ilmenite lithium metaniobate, uniaxial [1-100] strain of +0.75% by PBEsol → strain energy per atom 0.274 meV/atom, uniaxial stress σ (positive in tension) 1.133 GPa
Cr4Al11 (P-1), +1.2% uniaxial strain along [100] by MACE-MPA-0 (machine-learned potential) → strain energy per atom 1.169 meV/atom, uniaxial stress σ (positive in tension) 2.110 GPa